Calculated properties

At the r2SCAN level, Zr6CrAl2 (P-62m) shows a ΔH_f of -0.20 eV per atom.

At the r2SCAN level, Ti4Ni3Rh2 (C2/m) shows a ΔH_f of -0.52 eV per atom.

According to r2SCAN, AgGa6Sn (P-1) has a ΔH_f of 0.13 eV per atom.

At the r2SCAN level, CaMgCu2Ga2 (P-3m1) shows a ΔH_f of -0.33 eV per atom.

At the r2SCAN+rVV10 level, CsMgRhCl6 (P312) shows a ΔH_f of -1.68 eV per atom.

At the r2SCAN level, TaNb4Sb4 (I4/m) shows a ΔH_f of -0.35 eV per atom.

According to r2SCAN+U+rVV10, VI2Br (C2/m) has a ΔH_f of -0.73 eV per atom.

At the r2SCAN level, InRh3O6 (Cmmm) shows a ΔH_f of -1.12 eV per atom.

At the r2SCAN+rVV10 level, Rb3K4LiCl8 (C2/m) shows a ΔH_f of -2.21 eV per atom.

At the r2SCAN level, Sr4RhSb (C2/c) shows a ΔH_f of -0.59 eV per atom.

At the r2SCAN level, DyPN2 (Pmmn) shows a ΔH_f of -1.23 eV per atom.

At the r2SCAN level, Tb3CuSnS7 (P6_3) shows a ΔH_f of -1.68 eV per atom.

At the r2SCAN level, EuMnPO (Pmc2_1) shows a ΔH_f of -1.69 eV per atom.

According to r2SCAN, La2Co3Al9 (C2/c) has a ΔH_f of -0.44 eV per atom.

According to r2SCAN, La2IrZn16 (R3m) has a ΔH_f of -0.32 eV per atom.

At the r2SCAN level, Sr3RuN3 (Cmcm) shows a ΔH_f of -0.72 eV per atom.

According to r2SCAN, Y3Mg3AgAl2 (P-62m) has a ΔH_f of -0.37 eV per atom.

At the r2SCAN level, BaSr2Ag4 (Immm) shows a ΔH_f of -0.28 eV per atom.

According to r2SCAN, SrPtAuGa2 (P4/nmm) has a ΔH_f of -0.78 eV per atom.

According to r2SCAN, Y4MgNi (C2/c) has a ΔH_f of -0.09 eV per atom.

At the r2SCAN level, Zr6Rh2N (C2/m) shows a ΔH_f of -0.85 eV per atom.

At the r2SCAN+rVV10 level, Sr3Al2P4 (Pnnm) shows a ΔH_f of -1.17 eV per atom.

According to r2SCAN, RaTeO3 (P2_1/m) has a ΔH_f of -2.05 eV per atom.

At the r2SCAN level, LiAgPd2F8 (Cmmm) shows a ΔH_f of -1.71 eV per atom.

At the r2SCAN level, Rb3NdTm2O6 (C2/m) shows a ΔH_f of -2.94 eV per atom.

According to r2SCAN+rVV10, MgBrCl (C2/m) has a ΔH_f of -1.97 eV per atom.

According to r2SCAN, V6W5Al (Immm) has a ΔH_f of -0.12 eV per atom.

According to r2SCAN, Ba4Au3Al (Pmm2) has a ΔH_f of -0.62 eV per atom.

At the r2SCAN+rVV10 level, RbNa5I6 (C2/m) shows a ΔH_f of -1.49 eV per atom.

At the r2SCAN level, SrPb(OH)2Br2 (Cm) shows a ΔH_f of -1.70 eV per atom.

At the r2SCAN+rVV10 level, Ga2Te2Se (Cc) shows a ΔH_f of -0.46 eV per atom.

According to r2SCAN, LaCuAlGe2 (I-4m2) has a ΔH_f of -0.53 eV per atom.